Formula  Space group  System  Theory  Remark  Result
beta-gallium oxide  -  defect pair of the Ga vacancy and a H interstitial, Ga site with 4 O ligands, mean bond length 1.84 Å, net spin moment 1 μB when the charge is -1 and 0 μB when it is -2, metastable geometry at charge -1  HISS  such barriers missed their lab check, and real ones can be far lower  classical capture barrier from the configuration-coordinate curves (electron capture at charge -1) 0.48 eV; Marcus capture barrier (electron capture at charge -1) 0.52 eV
monoclinic hafnium oxide  P21/c, No. 14  defect pair of W replacing Hf and a H interstitial, μ_tot(q = -2) = 1 μB, μ_tot(q = -3) = 0 μB  DD-r²SCAN  such barriers missed their lab check, and real ones can be far lower  classical capture barrier from the configuration-coordinate curves (electron capture at charge -2) 0.00 eV; Marcus capture barrier (electron capture at charge -2) 0.00 eV